DFT-PBEsol predicts that HfMnCu3Zn (space group R3m) (remark: not the ground state) has a volume of 13 Å³ per atom.
AM05 predicts that Ca3Ag2Si (space group P4/mmm) (on the lattice of Ca3Ag2Ga) has a density of states within about 0.2 eV of the Fermi level of 0.494 states/eV per atom.